1. H2S adsorbate on the clean (111) surface of aluminum, molecularly adsorbed at 0.91 per nm²: r²SCAN+rVV10 (remark: some Bader basins are ill defined) net Bader charge of the adsorbate -0.04 e
2. polar dissociation of an isolated SiHI molecule to SiH⁺ and I⁻ by electron impact: CCSD(T)//ωB97X-D3(BJ) (remark: not checked against measurements) thermochemical threshold Eth(0 K) 7.92 eV
3. gaseous B(NMe2)2(OiPr): PBE0-D3(BJ) dipole moment 1.05 D, highest occupied molecular orbital eigenvalue, ε_HOMO -5.91 eV, calculated ΔE_HOMO-LUMO 5.68 eV, zero-point energy (ZPE) 709.1 kJ mol⁻¹, S° at T = 298 K 490 J/(mol K), harmonic wavenumber of the most intense infrared absorption 1567 cm⁻¹
4. low-density a-InGaZnO4 (5.53 g/cm³) with interstitial F, q = -1, Zn–F–In bridging fluoride, 2.02 Å to Zn and 2.31 Å to In: r2SCAN (remark: a learned potential made the glass) highest harmonic wavenumber of the defect with the host atoms frozen 344 cm⁻¹, Bader charge of that F -0.81 e
5. the reaction H2O* + O* → 2 OH* on Ni(111): harmonic transition-state theory on r²SCAN+rVV10//rev-vdW-DF2 (remark: the same calculation in rev-vdW-DF2 missed its lab check on barriers; a lower minimum lies just before the saddle) log10 k_fwd (s⁻¹ per site, unit coverages) at 200 °C 11.0, log10 k_fwd (s⁻¹ per site, unit coverages) at 300 °C 11.1, log10 k_fwd (s⁻¹ per site, unit coverages) at 400 °C 11.2
6. Si, Zn on a lattice site (ZnSi), charge 0, spin 1, about C3v symmetry, nucleus: Si with 1 Zn at 2.34 Å and 3 Si at 2.34 Å, 2.34 Å from the atom with the most spin: DD-PBE0 on HSE06 geometries (remark: the ground state is unsure; sensitive to the k-mesh) site spin magnetisation (Voronoi-cell integration) 0.015 electrons
7. dissociation of adsorbed CH3CHCH2 into adsorbed CH3CHCH and H on Ru(10-11): rev-vdW-DF2 breaking C-H bond distance at the TS 1.53 angstrom, imaginary frequency of the transition state (magnitude, rigid slab) 896 cm⁻¹, net Bader charge of the adsorbate at the transition state -0.43 e, ΔZPE‡ (forward) -0.14 eV
8. breakup of the free negative ion CuF2⁻ into CuF and F⁻ fragments: ωB97M-V//ωB97X-D3(BJ) (remark: not checked against measurements) reaction energy for dissociation at 0 K 3.76 eV